First-principles data

Q: What does PBEsol on HSE06 geometries give for the C–Mg complex (C_N–Mg_Al) in wurtzite aluminum nitride (P63mc) (charge +1, spin 1/2, about C1 symmetry, nucleus: Mg with 3 N at 1.99 to 2.05 Å and 1 C at 2.37 Å, part of the defect, 2.37 Å from the atom with the most spin) (remark: this charge is never the stable one; the isotropic part lacks core polarization)?
A: The isotropic hyperfine constant a(²⁵Mg) is -4.14 MHz and the axial component b of the ²⁵Mg hyperfine tensor (A_∥ = A_iso + 2b) is -1.46 MHz.

Task: estimate the PBEsol on HSE06 geometries result for a Fe-on-Mg substitution (Fe_Mg) in cubic MgO (magnesium oxide) (Fm-3m) (charge +2, spin 2, about D4h symmetry, nucleus: Mg with 6 O at 2.05 to 2.16 Å, 3.01 Å from the atom with the most spin, mean of 8 alike) (remark: the isotropic part lacks core polarization).
Answer: isotropic hyperfine constant a(²⁵Mg) -0.24 MHz and axial component b of the ²⁵Mg hyperfine tensor (A_∥ = A_iso + 2b) -0.18 MHz